Within DFT-r2SCAN, the lanthanum yttrium silver oxide LaY₃Ag₄O₄ (I4mm, #107) is found to have a calculated band gap of 0.0 eV. Within BLYP, CrRu₂Pt₃ intermetallic (Amm2, #38) is found to have a calculated band gap of 0.0 eV. The (100) face of vanadium molybdenum tantalum oxide VMoTaO₆ (P4̄2₁m, #113) (slab thickness = 9.5 Å) was studied in HSE12 (remark: doubtful), where its calculated band gap equals 0.5 eV. Within PBEsol+DMFT, the (110) face of FeIr₂Rh intermetallic (Pmm2, #25) (slab thickness = 6.5 Å) (remark: not the ground state) is found to have a calculated band gap of 0.0 eV. The (110) face of ZnAl₃ intermetallic (P4/mmm, #123) (slab thickness = 6.0 Å) was studied in DFT-HSE06, where its calculated band gap equals 0.0 eV. A (110)-cut slab of PtCuAl intermetallic (thickness of about 8 Å, with substitution of the outermost Cu by Co) was studied in DFT-HSE06, where its calculated band gap equals 0.0 eV. Within DFT-HSE06, the manganese aluminum silicide Mn₂AlSi (I4/mmm, #139) is found to have a calculated band gap of 0.0 eV. A (110)-cut slab of Zr₂FeIn intermetallic (thickness ≈ 9 Å, indices referred to the ordered cell) was studied in DFT-HSE06, where its calculated band gap equals 0.0 eV. Ga4As2PBi (P-42m) was studied in DFT-HSE06, where its calculated band gap equals 0.4 eV. Within DFT-r2SCAN, Ag2 Hg1 S4 Si1 (I4̄2m, #121) is found to have a calculated band gap of 0.8 eV. Within HSE06+D3(BJ), 1T-HfTe2 (P-3m1) is found to have a calculated band gap of 0.0 eV. Within DFT-HSE06, the (010) face of hafnium titanium molybdenum nitride HfTiMo₂N₄ (C2/m, #12) (slab thickness = 5.8 Å) is found to have a calculated band gap of 0.0 eV. Within DFT-HSE06, Ti₆Ru₅Ir intermetallic (Immm, #71) is found to have a calculated band gap of 0.0 eV. HfGeO4 (I41/amd) was studied in DSH, where its calculated band gap equals 7.6 eV. The (010) face of Ge2 Sc7 Te2 (Imm2, #44) (slab thickness = 13.7 Å) was studied in r²SCAN+rVV10, where its calculated band gap equals 0.0 eV. The (010) surface of Ir5RhAl6 (Cmmm) (6.3 Å film) was studied in HISS, where its calculated band gap equals 0.0 eV.